Calculated properties

According to DFT (r2SCAN), β-Ga2O3 (C2/m) with W on 8.33% of the Ga sites (3.2×10²¹ cm⁻³) (periodic array of neutral dopants, site beside 6 O, at the undoped r2SCAN lattice, site symmetry m) (remark: the same calculation in HSE06 missed its lab check; dopant states pin the Fermi level, so the carrier count is an estimate) has a change in the electron optical mass on including SOC (rigid bands of the undoped host filled with as many electrons) of 0.0 %.

At the DFT (r2SCAN) level, SiGe (F-43m) with Al on 6.25% of the Ge sites (1.5×10²¹ cm⁻³) (ordered alloy, periodic array of neutral dopants, at the undoped r2SCAN lattice) (remark: the same calculation in HSE06 missed its lab check) shows a relative spin-orbit correction to the hole conductivity mass (host bands held rigid, equal hole density) of 5 %.

According to DFT (r2SCAN), Si3Ge (P-4m2) with As on 12.5% of the Ge sites (1.5×10²¹ cm⁻³) (ordered alloy, periodic array of neutral dopants, at the undoped r2SCAN lattice) (remark: the same calculation in HSE06 missed its lab check) has a change in the electron optical mass on including SOC (rigid bands of the undoped host filled with as many electrons) of 0.0 %.

According to DFT (r2SCAN), B-substituted Si3Ge (P-4m2, 2.08% of Si atoms replaced, dopant density 7.5×10²⁰ cm⁻³) (ordered alloy, periodic array of neutral dopants, site beside 4 Si, at the undoped r2SCAN lattice, site symmetry -42m) (remark: the same calculation in HSE06 missed its lab check; another form is close in energy, and other methods may prefer it) has a relative spin-orbit correction to the hole conductivity mass (host bands held rigid, equal hole density) of 5 %.

At the DFT (r2SCAN) level, Tl-doped Ge (Fd-3m, 3.4×10²⁰ cm⁻³, 0.781 at.% substitutional Tl) (periodic array of neutral dopants, at the undoped r2SCAN lattice, conduction band edge taken at L) (remark: the same calculation in HSE06 missed its lab check) shows a relative spin-orbit correction to the hole conductivity mass (host bands held rigid, equal hole density) of 18 %.

According to DFT (r2SCAN), Ge-doped GaAs (F-43m, 3.4×10²⁰ cm⁻³, 1.56% of As sites substituted) (periodic charge-neutral doping, pristine r2SCAN lattice constants) (remark: the same calculation in HSE06 missed its lab check) has a relative spin-orbit correction to the hole conductivity mass (host bands held rigid, equal hole density) of 23 %.

At the DFT (r2SCAN) level, Al-doped SiGe (F-43m, 7.3×10²⁰ cm⁻³, 3.12% of Ge sites substituted) (ordered alloy, periodically repeated neutral dopants, lattice constants fixed at the undoped r2SCAN values) (remark: the same calculation in HSE06 missed its lab check) shows a relative spin-orbit correction to the hole conductivity mass (host bands held rigid, equal hole density) of 8 %.

At the DFT (r2SCAN) level, Ga-doped Ge (Fd-3m, 3.4×10²⁰ cm⁻³, 0.781 at.% substitutional Ga) (periodic array of neutral dopants, at the undoped r2SCAN lattice, conduction band edge taken at L) (remark: the same calculation in HSE06 missed its lab check) shows a relative spin-orbit correction to the hole conductivity mass (host bands held rigid, equal hole density) of 18 %.

At the r2SCAN on r2SCAN+rVV10 geometries level, 2H-WSe2 (P63/mmc) with Ta on 2% of the W sites (3.2×10²⁰ cm⁻³) (bulk layered crystal, periodic array of neutral dopants, at the undoped r2SCAN+rVV10 lattice) (remark: the same calculation in HSE06 missed its lab check) shows a relative spin-orbit correction to the hole conductivity mass (host bands held rigid, equal hole density) of -13 %.

According to DFT (r2SCAN), cubic SiC (3C, F-43m) with 3.7% of the silicon atoms replaced by phosphorus (1.8×10²¹ cm⁻³) (periodic charge-neutral doping, pristine r2SCAN lattice constants) (remark: the same calculation in HSE06 missed its lab check) has a change in the electron optical mass on including SOC (rigid bands of the undoped host filled with as many electrons) of 0.0 %.

At the DFT (r2SCAN) level, SiGe (F-43m) with In on 1.56% of the Si sites (3.7×10²⁰ cm⁻³) (ordered alloy, periodic array of neutral dopants, at the undoped r2SCAN lattice) (remark: the same calculation in HSE06 missed its lab check) shows a relative spin-orbit correction to the hole conductivity mass (host bands held rigid, equal hole density) of 14 %.